## La<sub>4</sub>C<sub>2</sub>S in R-3m
r²SCAN+rVV10 results
ε<sub>1</sub> at 633 nm: 7.5
imaginary part of the dielectric constant at a wavelength of 633 nm: 12

## EuGe in Cmcm
r2SCAN results
volume-normalised absorption cross-section of a small spherical particle in water over 400–700 nm: 11 μm²/μm³
volume-normalised absorption cross-section of a small spherical particle in water over 700–1350 nm: 7.1 μm²/μm³

## Ti5B2Bi in I4/mcm
r2SCAN results
B atomic magnetic moment μ(B): -0.04 μB

## HgCdSeS in R3m
HSE06 results
theoretical smallest valence-to-conduction band separation at the same k-point: 0.69 eV
theoretical band gap including spin-orbit coupling: 0.58 eV
theoretical minimum direct band gap with spin-orbit coupling: 0.58 eV